DFT results

[r2SCAN+U] FeB2O4 in P-1: net magnetic moment = 0.00 μB per atom
[r2SCAN] Y2CuGe (yttrium copper germanide) in Amm2, no. 38: density = 5.77 g/cm³, energy above competing phases = 37 meV/atom, cohesive energy = 4.66 eV/atom, states at Fermi level = 0.50 per eV per atom
[PET-MAD, anharmonic (SCPH), on a structure that the potential relaxed and DFT didn't] Sr3ZnON2 in P4/mmm, no. 123, temperature: 600: lowest static frequency in the superlattice at 600 K by SCPH in a learned potential = 31 cm⁻¹, static frequency of the softest mode that doubles the cell at 600 K by SCPH in a learned potential = 31 cm⁻¹, static frequency of the lowest optical mode at Γ at 600 K by SCPH in a learned potential = 82 cm⁻¹, anharmonicity σ, with zero-point motion, at 600 K by SCPH in a learned potential = 0.302, volume at 600 K by SCPH in a learned potential = 18.83 Å³ per atom, vibrational free energy at 600 K by SCPH in a learned potential = -112.4 meV per atom
[MPB, on r2SCAN] Ba3Sn2O7 (barium tin oxide) in I4/mmm, no. 139, gap: own: shortest wavelength at which a waveguide's dispersion is anomalous = 762 nm
[r2SCAN+rVV10] AgMgInTe3 in Cm: shear modulus = 13 GPa, Young's modulus = 35 GPa
[r2SCAN+U with independent particles and r2SCAN+U's gap, at long wavelengths] Mn3WO6 in R-3: long-wave birefringence by independent particles = 0.016, long-wave refractive index by independent particles = 2.33
[the bands' velocities (r2SCAN, with PBEsol's spin-orbit correction)] Ta3Te2 (tantalum telluride) in I4/mmm, no. 139: plasma energy in r2SCAN, with any correction for spin-orbit coupling = 3.90 eV
[r2SCANh] ZnInGaO4 (zinc indium gallium oxide) in R3m, no. 160: electronic permittivity = 3.84, lowest optical vibration at Γ = 92 cm⁻¹, highest vibration at Γ, with the longitudinal shift = 679 cm⁻¹ [experiment: ZnInGaO4 (phase not stated): electronic permittivity 3.6]